a shorted capacitor of wurtzite Al0.67Sc0.33N (0001) between Ta-ended TaN(111) electrodes, 8 cation planes thick, ordered alloy with zigzag chains of the rarer cation, rock-salt TaN strained to fit the film, abrupt single-domain model, polarized from bottom to top, with one N vacancy in the outermost layer at the top interface, one per 55 Å², neutral cell, planes counted from the interface that the polarization points away from
functional: r²SCAN+rVV10
remark: not checked against measurements; the electrode is strained by up to 5.4%; an electrode reconstructed
defect-induced band shift in cation layer 7 with respect to the Fermi level: -0.11 eV
defect-induced band shift in cation layer 8 with respect to the Fermi level: -0.19 eV

wurtzite AlN(0001) film sandwiched between two Al(111) electrodes under short-circuit boundary conditions, 8 cation planes thick, fcc Al strained to fit the film, abrupt single-domain model, polarized from bottom to top, with one N vacancy in the outermost layer at the top interface, one per 58 Å², neutral cell, planes counted from the interface that the polarization points away from
functional: r²SCAN+rVV10
remark: not checked against measurements; an electrode reconstructed
defect-induced band shift in cation layer 7 with respect to the Fermi level: -0.15 eV
defect-induced band shift in cation layer 8 with respect to the Fermi level: -0.18 eV

wurtzite Al₀.₆₇Sc₀.₃₃N(0001) film sandwiched between two Pt(111) electrodes under short-circuit boundary conditions, 8 cation planes thick, ordered alloy with zigzag chains of the rarer cation, fcc Pt strained to fit the film, abrupt single-domain model, polarized from bottom to top, with one N vacancy in the layer of cation plane 2 from the bottom, one per 55 Å², neutral cell, planes counted from the interface that the polarization points away from
functional: r²SCAN+rVV10
remark: not checked against measurements
defect-induced band shift in cation layer 7 with respect to the Fermi level: -0.06 eV
defect-induced band shift in cation layer 8 with respect to the Fermi level: -0.03 eV

a shorted capacitor of polar (Pca21) HfO2 (001) between W(110) electrodes, 8 cation planes thick, bcc W strained to fit the film, abrupt single-domain model, polarization counted from cubic fluorite, polarized from bottom to top, with one O moved from the film's outermost layer into the electrode at the top interface, one per 79 Å², neutral cell, planes counted from the interface that the polarization points away from
functional: r²SCAN+rVV10
remark: not checked against measurements
defect-induced band shift in cation layer 7 with respect to the Fermi level: -0.14 eV
defect-induced band shift in cation layer 8 with respect to the Fermi level: -0.06 eV

hexagonal wurtzite Al₀.₆₇Sc₀.₃₃N(0001) slab between the Si-terminated (111) surfaces of two NiSi₂ electrodes shorted together, 8 cation planes thick, ordered alloy with zigzag chains of the rarer cation, fluorite-type NiSi2 strained to fit the film, abrupt single-domain model, polarized from bottom to top, with one N vacancy in the outermost layer at the top interface, one per 83 Å², neutral cell, planes counted from the interface that the polarization points away from
functional: r²SCAN+rVV10
remark: not checked against measurements
defect-induced band shift in cation layer 7 with respect to the Fermi level: -0.39 eV
defect-induced band shift in cation layer 8 with respect to the Fermi level: -0.27 eV